Mg2Cd3HgS6 (Cm), Bi substituting for S (next to 3 Cd and 1 Mg), 1 in 18 by BEEF-vdW => net magnetic moment of the simulation cell (spin only) 0.998 Bohr magnetons, maximum site-projected spin moment 0.278 Bohr magnetons
NiMg$_7$O$_8$ (P4/mmm), neutral Mg vacancy (site 1 of 4), supercell size: 32 atoms by BLYP+U => net magnetic moment of the simulation cell (spin only) 2 Bohr magnetons, maximum site-projected spin moment 1.623 Bohr magnetons
MoPO₄ (Cmcm), substitutional Mn on the Mo site, 1 out of 8 by N12 (remark: not the ground state; doubtful: the moment doesn't fit the electron count, so bands are partly filled on this k-mesh) => net magnetic moment of the simulation cell (spin only) 24.78 Bohr magnetons, maximum site-projected spin moment 4.463 Bohr magnetons
alpha-Si$_3$N$_4$, Cd dopant on a Si site (site 2 of 2), 1/12 substitution by TM (remark: doubtful: the moment doesn't fit the electron count, so bands are partly filled on this k-mesh) => net magnetic moment of the simulation cell (spin only) 1.507 Bohr magnetons, maximum site-projected spin moment 0.342 Bohr magnetons
ordered In$_{0.75}$Ga$_{0.25}$Te$_{0.125}$Se$_{0.875}$, neutral Te on the Ga site (next to 1 In, 1 Se and 2 Te) in a sheet, supercell size: 32 atoms by r2SCAN meta-GGA => net magnetic moment of the simulation cell (spin only) 1 Bohr magnetons, maximum site-projected spin moment 0.347 Bohr magnetons
Zn$_2$Hg$_4$Se$_3$Te$_3$ (Pm), Au dopant on a Hg site (site 4 of 4), 1/8 substitution by r²SCAN+rVV10 (remark: doubtful: the moment doesn't fit the electron count, so bands are partly filled on this k-mesh) => net magnetic moment of the simulation cell (spin only) 0.630 Bohr magnetons, maximum site-projected spin moment 0.099 Bohr magnetons
reznitskyite (VMgCaO$_4$F), Ag dopant on a Ca site, 1/4 substitution by PBEsol+U => net magnetic moment of the simulation cell (spin only) 0.999 Bohr magnetons, maximum site-projected spin moment 0.433 Bohr magnetons
FeLa$_2$LiO$_6$ (R$\bar{3}$), W dopant on a Fe site, 1/4 substitution by r²SCAN+rVV10 (remark: not the ground state) => net magnetic moment of the simulation cell (spin only) 8 Bohr magnetons
IOF$_3$ (P2$_1$2$_1$2$_1$), Sn dopant on an I site, x_Sn = 25% by r²SCAN+D3(BJ) => net magnetic moment of the simulation cell (spin only) 1 Bohr magnetons, maximum site-projected spin moment 0.209 Bohr magnetons
CdAs$_2$ (I4$_1$22), Ru dopant on a Cd site, 1/8 substitution by DFT (PBEsol) (remark: doubtful: the moment doesn't fit the electron count, so bands are partly filled on this k-mesh) => net magnetic moment of the simulation cell (spin only) 0.511 Bohr magnetons, maximum site-projected spin moment 0.240 Bohr magnetons
MnLiPO$_5$ (P$\bar{1}$), neutral Mn vacancy (site 2 of 2), supercell size: 32 atoms by mBEEF (remark: doubtful: a reported test of magnetic order or of stability may not show what is said of it) => net magnetic moment of the simulation cell (spin only) 1 Bohr magnetons
Li3SbS3 (R-3), Si substituting for Sb, 1 in 4 by AM05 => net magnetic moment of the simulation cell (spin only) 1 Bohr magnetons, maximum site-projected spin moment 0.204 Bohr magnetons
SnCsSb (P6$_3$mc), Si dopant on a Sb site, 1/8 substitution by PBEsol+D3(BJ) (remark: doubtful) => net magnetic moment of the simulation cell (spin only) 0.333 Bohr magnetons, maximum site-projected spin moment 0.138 Bohr magnetons
MnTaB$_4$ (P6/mmm), neutral B vacancy, supercell size: 48 atoms by HSEsol (remark: doubtful) => net magnetic moment of the simulation cell (spin only) 1.424 Bohr magnetons
tetragonal Rb$_2$TeI$_6$, neutral I vacancy (5-fold site), supercell size: 36 atoms by r2SCAN meta-GGA => net magnetic moment of the simulation cell (spin only) 1 Bohr magnetons, maximum site-projected spin moment 0.395 Bohr magnetons
Y4FeZn3 (P4/mmm), Ga substituting for Zn (14-fold site), 1 in 12 by r2SCAN meta-GGA (remark: doubtful) => net magnetic moment of the simulation cell (spin only) 5.87 Bohr magnetons
In$_2$NiGeO$_6$ (R3), Ga dopant on a Ge site, 1/4 substitution by r²SCAN+rVV10 => net magnetic moment of the simulation cell (spin only) 7 Bohr magnetons, maximum site-projected spin moment 1.679 Bohr magnetons
Pd$_5$MnS (P4/mmm), Mg dopant on a Mn site, 1/4 substitution by HSE06 hybrid DFT => net magnetic moment of the simulation cell (spin only) 14.79 Bohr magnetons, maximum site-projected spin moment 4.432 Bohr magnetons
O1-NiO2 (P-3m1), Cd substituting for Ni, 16.7% Cd by r²SCAN+D3(BJ) => net magnetic moment of the simulation cell (spin only) 2 Bohr magnetons, maximum site-projected spin moment 0.280 Bohr magnetons
TiGaCr$_3$Se$_8$ (R3m), neutral Ti on the Cr site, supercell size: 26 atoms by r2SCAN meta-GGA => net magnetic moment of the simulation cell (spin only) 15.96 Bohr magnetons, maximum site-projected spin moment 2.989 Bohr magnetons
K4IrO4 (C2/m), F substituting for O, 1 in 16 by r²SCAN+D3(BJ) (remark: doubtful) => net magnetic moment of the simulation cell (spin only) 11 Bohr magnetons
CsRbNa2Se2 (P4mm), neutral Rb vacancy, 24-atom cell by DFT-LDA (remark: doubtful: the moment doesn't fit the electron count, so bands are partly filled on this k-mesh) => net magnetic moment of the simulation cell (spin only) 0.817 Bohr magnetons, maximum site-projected spin moment 0.223 Bohr magnetons
Fe$_2$BaB$_2$O$_7$ (R32), Ru dopant on a Fe site, 1/6 substitution by r2SCAN meta-GGA (remark: not the ground state) => net magnetic moment of the simulation cell (spin only) 24 Bohr magnetons, maximum site-projected spin moment 4.087 Bohr magnetons
AlSr$_3$O$_4$F (I4/mcm), Cd dopant on an Al site, 1/4 substitution by optB86b-vdW => net magnetic moment of the simulation cell (spin only) 1.002 Bohr magnetons, maximum site-projected spin moment 0.171 Bohr magnetons